First-principles data

- H3O⁺-assisted cleavage of the Si–N bond of Si(NH2)(OH)2-NH2 (a Si3N4 model cluster) by HF in water, associative reaction path, 1 M etchant as a preformed complex, 3 added explicit waters: r2SCAN-D4/SMD//B3LYP-D4 (remark: this method missed its lab check) relative Gibbs energy of intermediate 3 (adduct, 25 °C, separated reactants = 0) -103.0 kJ mol⁻¹, relative Gibbs energy of TS4 (Si-O bond breaking, 25 °C, separated reactants set to zero) -89.6 kJ mol⁻¹, G(INT4, adduct) − G(separated reactants) at 25 °C -117.6 kJ mol⁻¹, Gibbs energy of the fifth transition state relative to the separated reactants (Si-N breaks and H transfer, 25 °C) -67.1 kJ/mol, free energy of the product complex with respect to the isolated reactants at 25 °C -155.6 kJ mol⁻¹
- aqueous cleavage of the Si-N bond of Si(NH2)2F-NHSiH3 (a cluster model of silicon nitride) by water (helped by NH4⁺), 3 additional explicit H₂O, etchant at 1 mol L⁻¹, associative reaction path: ωB97M-V/SMD//B3LYP-D4 (remark: this method missed its lab check) relative Gibbs energy of intermediate 3 (adduct, 25 °C, separated reactants = 0) -21.1 kJ mol⁻¹, G_rel of the 4th TS (H transfer, 25 °C, zero at separated reactants) -9.5 kJ mol⁻¹, G(INT4, adduct) − G(separated reactants) at 25 °C -22.1 kJ mol⁻¹, Gibbs energy of the fifth transition state relative to the separated reactants (Si-O forms and H transfer, 25 °C) 3.3 kJ/mol, free energy of intermediate 5 (adduct) at 25 °C with respect to the separated reactants -36.0 kJ mol⁻¹, Gibbs energy of the sixth transition state relative to the separated reactants (2 H transfers, 25 °C) -10.7 kJ/mol
- Mo–O scission by 2 HF(aq) in the MoO2(OH)-OMoO2OH cluster representing MoO3, microsolvated by 3 additional H2O, c(preassociated etchant) = 1 mol/L, entering ligand first adds to the metal center: PBE0-D3(BJ)/SMD//B3LYP-D4 (remark: this method missed its lab check; includes the metal's uptake of water; the metal may hold too few waters; forms with a further bridge, which can be much lower, were left out) Gibbs free energy at 25 °C of the 3rd intermediate (bond uncleaved, newly coordinated non-aqua ligand on the metal) minus that of the isolated reactants -4.8 kJ mol⁻¹, free energy of the product complex with respect to the isolated reactants at 25 °C 9.6 kJ mol⁻¹
- aqueous Ge(OH)3-SnH3 + HF2⁻ reaction (Ge–Sn cleavage, GeSn cluster model), 3 additional explicit H₂O, etchant at 1 mol L⁻¹, associative reaction path: LC-ωPBE-D3(BJ)/SMD//B3LYP-D4 (remark: this method missed its lab check) free-energy change for forming the third intermediate (cleaved bond, new group at the reaction centre) from the separated reactants at 25 °C 109.2 kJ mol⁻¹, G(TS4) − G(separated reactants) at 25 °C (TS4 involving 2 H transfers) 110.1 kJ mol⁻¹, free energy of the product complex with respect to the isolated reactants at 25 °C 6.0 kJ mol⁻¹
- Y–O cleavage reaction Y(OH)2(H2O)–OSi(OH)3 + H2O2 in water (yttrium silicate cluster model, O–O bond unbroken), 3 additional explicit water molecules, 1 M etchant, pathway in which the metal first binds the incoming group: r2SCAN-D4/SMD//B3LYP-D4 (remark: this method missed its lab check; includes the metal's uptake of water; the metal may hold too few waters; forms with a further bridge, which can be much lower, were left out) Gibbs free energy at 25 °C of the 3rd intermediate (bond uncleaved, newly coordinated non-aqua ligand on the metal) minus that of the isolated reactants -48.7 kJ mol⁻¹, relative Gibbs energy of TS4 (Y-O bond breaking, 25 °C, separated reactants set to zero) -23.8 kJ mol⁻¹, free energy of the product complex with respect to the isolated reactants at 25 °C -47.6 kJ mol⁻¹
- aqueous cleavage of the Si-O bond of SiF-O at a corner of the cage Si4O6, whose other corners bear H (a cluster model of SiO2) by acid hydrolysis with H3O⁺, 3 additional explicit H₂O, etchant at 1 mol L⁻¹, associative reaction path: ωB97M-V/C-PCM//B3LYP-D4 (remark: this method missed its lab check; probably too high, as the hydronium must stay beside the bond) relative Gibbs energy of intermediate 3 (adduct, 25 °C, separated reactants = 0) 56.8 kJ mol⁻¹, relative Gibbs energy of TS4 (Si-O bond breaking, 25 °C, separated reactants set to zero) 60.3 kJ mol⁻¹, free energy of the product complex with respect to the isolated reactants at 25 °C -23.8 kJ mol⁻¹
- hydrolytic cleavage of the silicon–oxygen bond of the SiO2 model compound SiF3-OSiH3 by H3O⁺ in aqueous acid, 3 additional explicit H₂O, etchant at 1 mol L⁻¹, associative reaction path: LC-ωPBE-D3(BJ)/SMD//B3LYP-D4 (remark: this method missed its lab check; probably too high, as the hydronium must stay beside the bond) relative Gibbs energy of intermediate 3 (adduct, 25 °C, separated reactants = 0) 56.7 kJ mol⁻¹, relative Gibbs energy of TS4 (Si-O bond breaking, 25 °C, separated reactants set to zero) 69.6 kJ mol⁻¹, free energy of the product complex with respect to the isolated reactants at 25 °C 56.4 kJ mol⁻¹
- the aqueous cleavage of the Si-N bond of Si(NH2)3-NHSiH3 (a cluster model of silicon nitride) by H3PO4 with H3O⁺, 3 further explicit waters, etchant at 1 mol/L, its parts already together, associative path: ωB97M-V/SMD//B3LYP-D4 (remark: this method missed its lab check) relative Gibbs energy of intermediate 3 (adduct, 25 °C, separated reactants = 0) -126.1 kJ mol⁻¹, G(TS4) − G(separated reactants) at 25 °C (TS4 involving 2 H transfers) -125.7 kJ mol⁻¹, G(INT4, adduct) − G(separated reactants) at 25 °C -137.7 kJ mol⁻¹, Gibbs free energy of TS5 (H transfer) relative to the separated reactants at 25 °C -133.9 kJ mol⁻¹, free energy of intermediate 5 (adduct) at 25 °C with respect to the separated reactants -154.6 kJ mol⁻¹, ΔG(TS6, Si–N cleavage) vs. separated reactants at 25 °C -112.4 kJ mol⁻¹
- Si–N bond cleavage by H2O, aided by H2PO4⁻(aq), in the Si(NH2)3-NH2 cluster model of silicon nitride, 3 additional explicit H₂O, etchant at 1 mol L⁻¹, associative reaction path: ωB97M-V/C-PCM//B3LYP-D4 (remark: this method missed its lab check) relative Gibbs energy of intermediate 3 (adduct, 25 °C, separated reactants = 0) 35.2 kJ mol⁻¹, G(INT4, adduct) − G(separated reactants) at 25 °C 31.5 kJ mol⁻¹, free energy of intermediate 5 (adduct) at 25 °C with respect to the separated reactants 13.2 kJ mol⁻¹, Gibbs energy at 25 °C of the sixth reaction intermediate (adduct) minus that of the separated reactants -23.3 kJ mol⁻¹, Gibbs energy of the sixth transition state relative to the separated reactants (Si-O breaks and H transfer, 25 °C) 24.8 kJ/mol, ΔG(INT7) vs. separated reactants (adduct, 25 °C) -32.8 kJ mol⁻¹
- Si-Si scission by HF2⁻(aq) (Si model cluster: Si(OH)F2-SiH3), 3 additional explicit H₂O, etchant at 1 mol L⁻¹, associative reaction path: LC-ωPBE-D3(BJ)/SMD//B3LYP-D4 (remark: this method missed its lab check) free-energy change for forming the third intermediate (cleaved bond, new group at the reaction centre) from the separated reactants at 25 °C 50.9 kJ mol⁻¹, Gibbs energy of the fourth intermediate relative to the separated reactants (with the bond broken and a new group on the center, 25 °C) 55.3 kJ/mol, free energy of the product complex with respect to the isolated reactants at 25 °C -113.9 kJ mol⁻¹
- hydrolytic scission of the Si–N linkage of SiF3-NHSiH3, a molecular model of silicon nitride, facilitated by F⁻ in aqueous medium, 3 additional explicit H₂O, etchant at 1 mol L⁻¹, associative reaction path: r2SCAN-D4/SMD//B3LYP-D4 (remark: this method missed its lab check) relative Gibbs energy of intermediate 3 (adduct, 25 °C, separated reactants = 0) -57.3 kJ mol⁻¹, relative Gibbs energy of TS4 (Si-F bond breaking, 25 °C, separated reactants set to zero) 8.6 kJ mol⁻¹, G(INT4, adduct) − G(separated reactants) at 25 °C -25.6 kJ mol⁻¹, Gibbs energy of the fifth transition state relative to the separated reactants (Si-O forms, 25 °C) -2.8 kJ/mol, free energy of intermediate 5 (adduct) at 25 °C with respect to the separated reactants -27.5 kJ mol⁻¹, Gibbs energy of the sixth transition state relative to the separated reactants (Si-N breaks and H transfer, 25 °C) -19.1 kJ/mol
- the aqueous cleavage of the Si-N bond of Si(NH2)2(OH)-NHSiH3 (a cluster model of silicon nitride) by acid hydrolysis with H3O⁺, 3 further explicit waters, etchant at 1 mol/L, associative path: DLPNO-CCSD(T)/CBS//B3LYP-D4 plus ωB97M-V/SMD solvation (remark: this method missed its lab check) relative Gibbs energy of intermediate 3 (adduct, 25 °C, separated reactants = 0) -22.2 kJ mol⁻¹, G(TS4) − G(separated reactants) at 25 °C (TS4 involving 2 H transfers) 3.1 kJ mol⁻¹, G(INT4, adduct) − G(separated reactants) at 25 °C -71.4 kJ mol⁻¹, Gibbs energy change from the separated reactants to the fifth transition state (Si–N bond rupture) at 25 °C -48.7 kJ mol⁻¹, free energy of the product complex with respect to the isolated reactants at 25 °C -105.2 kJ mol⁻¹
- bond-breaking attack of water aided by ethylenediamine on the Si–Si bond of the Si model cluster Si(SiH3)(OH)2-SiH3 in aqueous solution, 3 additional explicit H₂O, etchant at 1 mol L⁻¹, associative reaction path: r2SCAN-D4/SMD//B3LYP-D4 (remark: this method missed its lab check) free-energy change for forming the third intermediate (cleaved bond, new group at the reaction centre) from the separated reactants at 25 °C -9.4 kJ mol⁻¹, G_rel of the 4th TS (H transfer, 25 °C, zero at separated reactants) -8.1 kJ mol⁻¹, free energy of the product complex with respect to the isolated reactants at 25 °C -108.5 kJ mol⁻¹
- aqueous cleavage of the Hf-N bond of Hf(NH2)3-NHHf(NH2)3 (a cluster model of a nitrogen-rich nitride of Hf) by H3PO4, 3 additional explicit water molecules, 1 M etchant, pathway in which the metal first binds the incoming group: LC-ωPBE-D3(BJ)/SMD//B3LYP-D4 (remark: this method missed its lab check; includes the metal's uptake of water; the metal may hold too few waters; forms with a further bridge, which can be much lower, were left out) Gibbs free energy at 25 °C of the 3rd intermediate (bond uncleaved, newly coordinated non-aqua ligand on the metal) minus that of the isolated reactants -639.1 kJ mol⁻¹, G_rel of the 4th TS (H transfer, 25 °C, zero at separated reactants) -610.2 kJ mol⁻¹, Gibbs energy of the fourth intermediate relative to the separated reactants (with the bond whole and a new group other than water on the metal, 25 °C) -615.8 kJ/mol, Gibbs energy change from the separated reactants to the fifth transition state (Hf–N bond rupture) at 25 °C -557.3 kJ mol⁻¹, free energy of the product complex with respect to the isolated reactants at 25 °C -584.4 kJ mol⁻¹
- the aqueous cleavage of the Si-N bond of Si(NH2)3-NHCH3 (a cluster model of SiCN) by HF with H3O⁺, 3 further explicit waters, etchant at 1 mol/L, its parts already together, associative path: PBE0-D3(BJ)/SMD//B3LYP-D4 (remark: this method missed its lab check) relative Gibbs energy of intermediate 3 (adduct, 25 °C, separated reactants = 0) -125.3 kJ mol⁻¹, G_rel (TS4, Si-F formation, 25 °C, zero at separated reactants) -80.4 kJ mol⁻¹, G(INT4, adduct) − G(separated reactants) at 25 °C -158.4 kJ mol⁻¹, Gibbs energy change from the separated reactants to the fifth transition state (Si–N bond rupture) at 25 °C -116.7 kJ mol⁻¹, free energy of the product complex with respect to the isolated reactants at 25 °C -204.5 kJ mol⁻¹
- the aqueous cleavage of the Sn-O bond of Sn(OH)3-OSi(OH)3 (a cluster model of a silicate of Sn) by HF2⁻, 3 further explicit waters, etchant at 1 mol/L, a path on which the metal first binds the new group: PBE0-D3(BJ)/SMD//B3LYP-D4 (remark: this method missed its lab check; includes the metal's uptake of water; the metal may hold too few waters; forms with a further bridge, which can be much lower, were left out) Gibbs free energy at 25 °C of the 3rd intermediate (bond uncleaved, newly coordinated non-aqua ligand on the metal) minus that of the isolated reactants -67.3 kJ mol⁻¹, relative Gibbs energy of TS4 (Sn-O bond breaking, 25 °C, separated reactants set to zero) -42.3 kJ mol⁻¹, free energy of the product complex with respect to the isolated reactants at 25 °C -75.9 kJ mol⁻¹
- wet-etch step in which NH3 in water breaks the Si-O bond of the SiO2 cluster model Si(OSiH3)3-OH, 3 additional explicit H₂O, etchant at 1 mol L⁻¹, associative reaction path: LC-ωPBE-D3(BJ)/SMD//B3LYP-D4 (remark: this method missed its lab check) relative Gibbs energy of intermediate 3 (adduct, 25 °C, separated reactants = 0) 75.1 kJ mol⁻¹, relative Gibbs energy of TS4 (Si-O bond breaking, 25 °C, separated reactants set to zero) 83.6 kJ mol⁻¹
- Si–O scission by HF2⁻(aq) in SiF3-OPO(OH)2 (PSG cluster model), 3 additional explicit H₂O, etchant at 1 mol L⁻¹, associative reaction path: ωB97M-V/C-PCM//B3LYP-D4 (remark: this method missed its lab check) relative Gibbs energy of intermediate 3 (adduct, 25 °C, separated reactants = 0) -81.2 kJ mol⁻¹, ΔG(separated reactants → TS4) at 25 °C (H transfer with Si–O bond breaking) -51.7 kJ mol⁻¹, G(INT4, adduct) − G(separated reactants) at 25 °C -75.7 kJ mol⁻¹, Gibbs energy of the fifth transition state relative to the separated reactants (Si-F forms and H transfer, 25 °C) -46.5 kJ/mol, free energy of intermediate 5 (adduct) at 25 °C with respect to the separated reactants -101.7 kJ mol⁻¹, ΔG(TS6, Si–O cleavage) vs. separated reactants at 25 °C -77.3 kJ mol⁻¹
- cleavage of the Ge–Sn bond by aqueous F⁻ in the Ge(OH)3-SnH3 cluster model of GeSn, 3 additional explicit H₂O, etchant at 1 mol L⁻¹, associative reaction path: ωB97M-V/SMD//B3LYP-D4 (remark: this method missed its lab check) free-energy change for forming the third intermediate (cleaved bond, new group at the reaction centre) from the separated reactants at 25 °C 80.8 kJ mol⁻¹, G_rel of the 4th TS (H transfer, 25 °C, zero at separated reactants) 108.1 kJ mol⁻¹, free energy of the product complex with respect to the isolated reactants at 25 °C 28.6 kJ mol⁻¹
- Si–O bond rupture in the Si(NH2)2(OH)-OSiH3 cluster model of silicon oxynitride on reaction with H2O in aqueous medium, 3 additional explicit water molecules, pure water, associative mechanism: DLPNO-CCSD(T)/CBS//B3LYP-D4 plus ωB97M-V/SMD solvation (remark: this method missed its lab check) relative Gibbs energy of intermediate 3 (adduct, 25 °C, separated reactants = 0) -21.5 kJ mol⁻¹, relative Gibbs energy of TS4 (Si-O bond breaking, 25 °C, separated reactants set to zero) 41.8 kJ mol⁻¹, free energy of the product complex with respect to the isolated reactants at 25 °C -14.0 kJ mol⁻¹
- the aqueous cleavage of the Ge-O bond of Ge(OH)F2-OGe(OH)3 (a cluster model of GeO2) by H2O2 (keeping its O-O bond), 3 further explicit waters, etchant at 1 mol/L, associative path: PBE0-D3(BJ)/SMD//B3LYP-D4 (remark: this method missed its lab check) relative Gibbs energy of intermediate 3 (adduct, 25 °C, separated reactants = 0) 18.1 kJ mol⁻¹, G_rel of the 4th TS (H transfer, 25 °C, zero at separated reactants) 23.8 kJ mol⁻¹, G(INT4, adduct) − G(separated reactants) at 25 °C 20.3 kJ mol⁻¹, Gibbs energy change from the separated reactants to the fifth transition state (Ge–O bond rupture) at 25 °C 32.0 kJ mol⁻¹, free energy of the product complex with respect to the isolated reactants at 25 °C 15.3 kJ mol⁻¹
- Si–N bond-breaking reaction between HF and SiF3-NHSiH3 (silicon nitride in the cluster approximation) under aqueous conditions, 3 additional explicit H₂O, etchant at 1 mol L⁻¹, associative reaction path: PBE0-D3(BJ)/SMD//B3LYP-D4 (remark: this method missed its lab check) relative Gibbs energy of intermediate 3 (adduct, 25 °C, separated reactants = 0) -39.3 kJ mol⁻¹, ΔG(separated reactants → TS4) at 25 °C (H transfer with Si–N bond breaking) 2.1 kJ mol⁻¹, free energy of the product complex with respect to the isolated reactants at 25 °C -57.3 kJ mol⁻¹
- aqueous cleavage of the Ge-O bond of Ge(OH)3-OSiH3 (a cluster model of SiGe's oxide) by two HF, associative reaction path, 1 M etchant as a preformed complex, 3 added explicit waters: PBE0-D3(BJ)/SMD//B3LYP-D4 (remark: this method missed its lab check) relative Gibbs energy of intermediate 3 (adduct, 25 °C, separated reactants = 0) 26.2 kJ mol⁻¹, G_rel of the 4th TS (H transfer, 25 °C, zero at separated reactants) 38.4 kJ mol⁻¹, G(INT4, adduct) − G(separated reactants) at 25 °C 31.7 kJ mol⁻¹, Gibbs energy change from the separated reactants to the fifth transition state (Ge–O bond rupture) at 25 °C 38.4 kJ mol⁻¹, free energy of the product complex with respect to the isolated reactants at 25 °C 8.0 kJ mol⁻¹
- aqueous-phase rupture of the Ti–N linkage in Ti(OH)3-NH2, a molecular model of surface-oxidised titanium nitride, by H2O2 whose O–O bond stays unbroken, 3 additional explicit water molecules, 1 M etchant, pathway in which the metal first binds the incoming group: ωB97M-V/C-PCM//B3LYP-D4 (remark: this method missed its lab check; includes the metal's uptake of water; the metal may hold too few waters) Gibbs free energy at 25 °C of the 3rd intermediate (bond uncleaved, newly coordinated non-aqua ligand on the metal) minus that of the isolated reactants -61.8 kJ mol⁻¹, relative Gibbs energy of TS4 (Ti-N bond breaking, 25 °C, separated reactants set to zero) -10.5 kJ mol⁻¹, free energy of the product complex with respect to the isolated reactants at 25 °C -56.2 kJ mol⁻¹